O⁻ + OsOF2⁺ ion-pair channel of gas-phase OsO2F2 under electron impact by ωB97M-V//ωB97X-D3(BJ) (remark: not checked against measurements) => 0 K thermochemical threshold energy 12.90 eV
D022 Al3Hf in I4/mmm, D022 structure by r2SCAN + spin-orbit coupling (remark: not checked against measurements) => total Fermi surface area, summed over both spins 19.9 Å⁻², ⟨vF⟩ 7.78 ×10⁵ m/s, DOS at EF 0.288 states/(eV atom)